Computed values

Q: What does r²SCAN with HSE06 band edges + a polaron self-interaction correction give for a Rh atom occupying a B lattice site (Rh$_{B}$) in cubic boron arsenide [F$\bar{4}$3m, no. 216] (in the growth that favours it most, with chemical potentials relative to the elements of -1.96 eV for Rh and -0.24 eV for B) (remark: not checked against measurements)?
A: The defect formation energy at the valence band maximum (q = +1) is 3.39 eV.

Task: estimate the r²SCAN with HSE06 band edges + a polaron self-interaction correction result for a Hf atom occupying an Al lattice site (Hf$_{Al}$) in cubic InAl$_3$As$_4$ [P$\bar{4}$3m, no. 215] (an ordered alloy, in the growth that favours it most, with chemical potentials relative to the elements of -1.52 eV for Hf and -0.47 eV for Al) (remark: not checked against measurements).
Answer: defect formation energy at the valence band maximum (q = 0) 2.31 eV

Task: estimate the r²SCAN with HSE06 band edges result for a Co atom occupying an Al lattice site (Co$_{Al}$) in tetragonal InAlP$_2$ [P$\bar{4}$m2, no. 115] (in the growth that favours it most, with chemical potentials relative to the elements of -0.38 eV for Co and -0.83 eV for Al) (remark: the defect may not keep this charge in a larger cell; not checked against measurements).
Answer: defect formation energy at the valence band maximum (q = +3) 2.69 eV and defect formation energy at the valence band maximum (q = +2) 1.85 eV

Task: estimate the r²SCAN+rVV10 with HSE06 band edges result for Gd on Sb's site in orthorhombic Sb2Se3 [Pnma] (on the 4c site with 6 Se neighbours at a mean 2.95 Å, with chemical potentials relative to the elements of 0 eV for Gd and 0 eV for Sb) (remark: the guest's 4f shell is frozen; not checked against measurements).
Answer: defect formation energy at the valence band maximum (q = +2) -5.06 eV, defect formation energy at the valence band maximum (q = +1) -4.48 eV, defect formation energy at the valence band maximum (q = 0) -4.51 eV, defect formation energy at the valence band maximum (q = -1) -2.91 eV, defect formation energy at the valence band maximum (q = -2) -1.92 eV and formation energy with the Fermi level at midgap -4.51 eV